DFT results

InAl₃P₄ in P-43m, No. 215, Ni-on-Al substitution, atomically ordered alloy
functional: DFT-r2SCAN
shortest Ni–P bond length, q = -2: 2.26 Å
Ni dopant offset from the lattice site at q = -2: 0.01 Å